First-principles data

compound	symmetry	system	theory	remark	result
amorphous SiO2 with 4.1 OH per nm²	-	reaction Ru(tmm)(CO)3 → Ru(tmm)(CO)2* + CO (Ru(tmm)(CO)3 = tricarbonyl(trimethylenemethane)ruthenium) at a full inhibitor layer of butyltrihydroxysilane (bound by Si(nBu)(OH)3 + H* → SiC4H11O2* + H2O; 2.8 per nm²), less one molecule per cell,, 1.45 nm² cell, gas at 10 Pa	transition-state theory on ωB97M-V//r2SCAN+rVV10	not checked against measurements; one patch of a glass that a learned potential made; the slab has a lower form; with estimated vibrations	log10 of the net rate per site in s⁻¹ at 150 °C, ignoring competing reactions -12.3; log10 of the net rate per site in s⁻¹ at 250 °C, ignoring competing reactions -10.3; log10 of the net rate per site in s⁻¹ at 350 °C, ignoring competing reactions -8.9
CO2/δ-Ni2Si(100) (Ni-terminated, axes b < a < c)	-	-	detailed balance with unit sticking on r2SCAN+rVV10//rev-vdW-DF2	the same calculation in rev-vdW-DF2 missed its lab check on binding energies	log10 k_des(200 °C) in s⁻¹ 9.2; log10 k_des(300 °C) in s⁻¹ 10.3; log10 k_des(400 °C) in s⁻¹ 11.1
gas-phase reaction Hf(N(CH3)2)4 + SiH(NH2)3 → HfH(N(CH3)2)3 + Si(NH2)3(N(CH3)2)	-	second reactant: a molecular model of a hydride on nitride; surface modeled: silicon nitride	ωB97X-D3(BJ)	-	entropy of reaction at 298 K and 1 bar -16.6 J/(mol K); ZPE correction to ΔH_rxn 2.4 kJ/mol
Pt3Ge	I4/mcm	r2SCAN structure	DFT (PBEsol)	the lattice has imaginary phonons at 295 K in one or more functionals	ρ₀λ product along a (constant mean free path approximation) 51.8 ×10⁻¹⁶ Ω m²; ρλ along the c axis at constant λ 60.4 ×10⁻¹⁶ Ω m²; ρ×λ figure of merit (constant mean free path, from the isotropic average of the conductivity tensor) 54.4 ×10⁻¹⁶ Ω m²
vacuum-separated ZrO2 (100) slab containing 2 cation planes and constructed from the nonpolar orthorhombic structure (space group Pbcn)	-	indexed on a 5.0 × 5.6 × 5.2 Å cell, bare	r2SCAN+rVV10	not checked against measurements; the Pbcn crystal isn't quite a minimum; the film left that phase as it relaxed, and what it became depends on the search	mean cation q_Bader (cation layer 1 from the surface, two-face average) 2.62 e
a-HfO2 with a surface OH coverage of 6.7 per nm²	-	reaction O-H* + HfCp2Me2 → O-Hf(C5H5)Me2* + CpH (HfCp2Me2 = bis(cyclopentadienyl)dimethylhafnium) at a full inhibitor layer of acetic acid (bound by AcOH + OH* → C2H3O2* + H2O; 6.7 per nm²), less one molecule per cell,, 1.19 nm² cell, gas at 10 Pa	transition-state theory on r2SCAN+rVV10	not checked against measurements; a surface atom is drawn up, over an unknown barrier; from a constrained structure, not a true saddle; one patch of a glass that a learned potential made; with estimated vibrations	log10 of the net rate per site in s⁻¹ at 150 °C, ignoring competing reactions -24.1; log10 of the net rate per site in s⁻¹ at 250 °C, ignoring competing reactions -20.0; log10 of the net rate per site in s⁻¹ at 350 °C, ignoring competing reactions -17.2
polar o-phase (Pca21) Hf0.5Zr0.5O2 (111) film with 8 layers of metal ions and vacuum on both sides	-	polar axis c, Hf and Zr in alternate planes, with 1 × (F⁻ added on the positive face and O replaced by F on the negative face) per 45 Å² cell	r2SCAN+rVV10	not checked against measurements	polar displacement ratio u_mid/u_bulk (mid-film component along u_bulk) 104 %; magnitude of the in-plane cation–anion polar displacement at the film center 0.241 Å; polar shift of the cation sublattice against the anion sublattice at the slab center, toward the positive face 0.177 Å
a-Al2O3 with a surface OH coverage of 7.2 per nm²	-	reaction O-H* + Mo(NtBu)2(NMe2)2 → O-Mo(NtBu)2(NMe2)* + HNMe2 (Mo(NtBu)2(NMe2)2 = bis(tert-butylimido)bis(dimethylamido)molybdenum) at a full inhibitor layer of acetylacetone (enol) (bound by Hacac + OH* → C5H7O2* + H2O; 3.6 per nm²), less one molecule per cell,, 1.11 nm² cell, gas at 10 Pa	transition-state theory on HSE06-D3(BJ)//r2SCAN+rVV10	not checked against measurements; a lower path may exist; one patch of a glass that a learned potential made; the slab has a lower form; with estimated vibrations	common logarithm of the rate coefficient for the reverse process (per second) at 250 °C 9.5; log10 of the reactive sticking coefficient at 250 °C -22.0
amorphous In-Zn oxide (In:Zn = 1:3)	-	Zn atom (bonded to 3 O and 1 H; to 4 O without the defect; 1.79 Å from the defect) at an O vacancy holding one H (charge +1; as H on metal; the missing O was bonded to 1 In and 3 Zn; nearest metals Zn at 1.9 Å, Zn at 2.0 Å, In at 2.3 Å, Zn at 2.4 Å and Zn at 3.1 Å)	HSE06 on r2SCAN geometries	such values missed their lab check; a learned potential made the glass	nuclear quadrupole coupling constant C_Q of ⁶⁷Zn 23.0 MHz
elementary step CH2CH(CH2)O* + * → CH2CH(CH)O* + H* on Mo(321)	-	-	optB88-vdW//rev-vdW-DF2	the same calculation in rev-vdW-DF2 missed its lab check	forward barrier E_a,fwd, referenced to the adsorbed reactant 0.95 eV
dissociation step Al(CH3CH(CH2)CH3)2Cl(ad) → Al(CH3CH(CH2)CH3)2(ad) + Cl(ad) on the Al/Rh-terminated RhAl(110) slab	-	-	harmonic transition-state theory on r2SCAN+rVV10//rev-vdW-DF2	the same calculation in rev-vdW-DF2 missed its lab check on barriers	log10 of the reverse rate coefficient in s⁻¹ per surface site at 300 °C, for unit coverages of the reacting species 9.5; log10 of the probability of reaction per surface impingement from the gas at 300 °C 0.0
gas-phase ligand exchange WH2Cp2 + AlH3 → WH3Cp + AlH2Cp	-	-	ωB97X-D3(BJ)	-	length of the reacting W–C bond in the first reactant 2.22 Å; MBO of the reacting W–C bond in reactant 1 2.46; W partial charge in the first reactant (Hirshfeld scheme) 0.17 e; length of the reacting Al–H bond in the second reactant 1.59 Å; MBO of the reacting Al–H bond in reactant 2 0.95; Hirshfeld partial charge on the Al atom of the second reactant 0.49 e
ZnInGaO4	R3m	Y on In's site, ordered model, neutral, 1e20 defects/cm³	PBEsol (partly with r2SCAN force constants) + T-matrix and Boltzmann transport	the same calculation in r2SCAN missed its lab check; the real, disordered material conducts heat much less well	average inverse phonon lifetime due to defects at 0.5 THz 0.0029 ns⁻¹; average inverse phonon lifetime due to defects at 1 THz 0.044 ns⁻¹; average inverse phonon lifetime due to defects at 1.5 THz 0.22 ns⁻¹; average inverse phonon lifetime due to defects at 2 THz 0.69 ns⁻¹; average inverse phonon lifetime due to defects at 3 THz 7.9 ns⁻¹; average inverse phonon lifetime due to defects at 4 THz 7.8 ns⁻¹
α-AlF3(01-12) at its fivefold site	-	ligand transfer F* + Sn(acac)2 → acac* + SnF(acac), which hands acac to a top Al atom (originally bonded to 5 F), 1.92 nm² cell	rev-vdW-DF2//r2SCAN+rVV10	r2SCAN+rVV10 missed its lab check on barriers; a higher saddle may lie on the way; a lower path may exist; the saddle covers only a later part of the step; the saddle covers only part of the step; the saddle may be that of another motion	reverse activation energy from the adsorbed products 0.68 eV
a-In-Zn-O (In:Zn = 5:1) containing an H_i defect	-	charge -1, as a hydroxyl whose O is bonded to Zn at 2.03 Å, In at 2.18 Å, In at 2.36 Å, with the next O 1.62 Å from H	r2SCAN meta-GGA	a learned potential made the glass; this method's wavenumbers just missed their lab check	O-H stretching mode frequency (harmonic) 3004 cm-1; R_O-H 1.000 Å; net Bader charge of H 0.62 e
gas-phase reaction Bi(NMe2) → Bi + NMe2	-	-	ωB97M(2)//PBE0-D3(BJ)	not checked against measurements; a ground state's spin is unsure	DH_298 (bond dissociation enthalpy) 149.6 kJ/mol
hexagonal GaN	-	(Vac_Ga + Vac_N) complex, charge +3, spin 3/2, about Cs symmetry, nucleus: Ga with 4 N at 1.93 to 1.95 Å, 1.94 Å from the atom with the most spin, mean of 2 alike	PBEsol on HSE06 geometries	a state with opposed spins is lower; the ground state is unsure; the isotropic part lacks core polarization	A_iso(⁶⁹Ga) -28.4 MHz; axial hyperfine coupling constant b of ⁶⁹Ga (with A∥ = a + 2b) -0.59 MHz
the gas-phase dissociation Sn(OtBu)2⁺ → Sn(OtBu) + OtBu⁺ (rearranged)	-	-	ωB97M-V//ωB97X-D3(BJ)	not checked against measurements	dissociation energy at 0 K 0.96 eV
Ru(0001), with a full layer of H in fcc hollows	-	C atom (in C3H7O; bonded to 3 H and C; one of 2 alike) of reacted acetone (turned into C3H7O (with H from the slab, on Ru)), coverage 0.99 per nm²	r2SCAN ΔSCF on r2SCAN+rVV10 geometries	not checked against measurements; other products may be lower	initial-state part of the C 1s shift (relative to C bonded to 3 H and C in gaseous acetone, after adding the adsorbate-free surface's work function) 0.47 eV
the gas-phase dissociative ionization e⁻ + HfF4(NH3) → HfF3(NH3) + F⁺ + 2 e⁻	-	-	ωB97M-V//ωB97X-D3(BJ)	not checked against measurements	thermodynamic energy threshold E_thr at 0 K 24.50 eV
the aqueous cleavage of the W-O bond of WO2(OH)-OWO2OH (a cluster model of WO3) by OH⁻	-	2 further explicit waters, etchant at 1 mol/L, hydrolysis	ωB97M-V/SMD//B3LYP-D4	this method missed its lab check; the change with temperature is unreliable; the metal has fewer neighbors than in many solids, so may react far more easily than its film; the metal may hold too few waters; ωB97M-V's barriers on metals are below measured ones; forms with a further bridge, which can be much lower, were left out	effective activation Gibbs energy at 80 °C (maximum rise above the lowest preceding minimum, reactants included) 12.3 kJ/mol; log₁₀(k_TST/s⁻¹) per bond (80 °C, [etchant] = 1 M) 11.0
gas-phase negative ion formation via e⁻ + SiHFClI → SiHClI + F⁻	-	-	CCSD(T)//ωB97X-D3(BJ)	not checked against measurements	thermodynamic energy threshold E_thr at 0 K 3.17 eV
atomic oxygen overlayer on the silicon-terminated (210) face of TiSi (unit cell with b < c < a)	-	0.97 nm² cell	rev-vdW-DF2	the surface itself rearranges; may be far too high, as forms that rebuild the surface were set aside; the thin slab's top layer has slid	work function at a coverage of 21.5 per nm² 5.17 eV; average QTAIM (Bader) charge per adsorbate at 21.5 nm⁻² -1.41 e
gas-phase reaction AlH2(CH3CH(CH3)O) → AlH3 + CH3C(CH3)O	-	-	transition-state theory on r2SCAN-D4//PBE0-D3(BJ) with Lindemann falloff	the same calculation in ωB97M-V missed its lab check on main-group rates; the saddle lies below the separated products	log₁₀ k_ub (s⁻¹), upper bound at T = 300 °C and p(N2) = 100 Pa 0.6